We ran r²SCAN on triclinic Sr2Ru2O9 (space group P-1) and found that its mean atomic volume is 15.3 Å^3/atom. We ran r²SCAN on Nd4C3O4 (space group P-1) and found that its density is 6.20 g/cc. We ran r2SCAN+rVV10 on Pt2Au3GeTe12 (space group P2/m) and found that its bulk modulus K is 36 GPa. When trigonal thallium pyrovanadate (space group P-3m1) is calculated with HSE06, the calculated smallest valence-to-conduction band separation at the same k-point is 3.30 eV and the calculated band gap in the presence of spin-orbit coupling is 3.03 eV. When monoclinic Tl2ThTe3 (space group C2/m) is calculated with r2SCAN+rVV10, the calculated smallest valence-to-conduction band separation at the same k-point is 1.87 eV. When the (201) surface plane of orthorhombic Mg2AlO2(BO3) (space group Pbam) is calculated with r2SCAN+rVV10, the surface energy γ is 1.50 J/m^2. When rhombohedral calcium hafnate (space group R-3) is calculated with LDA, the mean atomic volume is 12.9 Å^3/atom. We ran r²SCAN on the (110) surface plane of monoclinic HfW7 (space group C2/m) and found that its surface energy γ is 3.61 J/m^2. When orthorhombic Ti33Ge2Si13 (space group F222) is calculated with r²SCAN, the mean atomic volume is 15.7 Å^3/atom. We ran HSE06 on orthorhombic SiB2O5 (space group Pna2_1) and found that its calculated smallest valence-to-conduction band separation at the same k-point is 8.30 eV. We ran r²SCAN on the (001) surface plane of monoclinic NiTi2S4 (space group C2/m) and found that its workfunction is 4.67 eV. When cubic Ti26CuC26 (space group Fm-3m) (no spin) is calculated with r²SCAN, the mean atomic volume is 10.3 Å^3/atom.